{"formula": "CH2N* → HCN* + H* on Ru(0001)", "xc": "optB88-vdW//rev-vdW-DF2", "remark": "the same calculation in rev-vdW-DF2 missed its lab check", "ETS − EIS, with the adsorbed reactant as initial state [eV]": 1.05}
{"formula": "H loss from cyclo[CH(CH2CH3)CH2CH2CH2CH2CH2]* to the surface, giving cyclo[C(CH2CH3)CH2CH2CH2CH2CH2]* + H*, on Mo(110)", "xc": "rev-vdW-DF2", "remark": "this method missed its lab check", "ETS − EIS, with the adsorbed reactant as initial state [eV]": 0.98, "TS energy vs. gas-phase reactant [eV]": 0.16}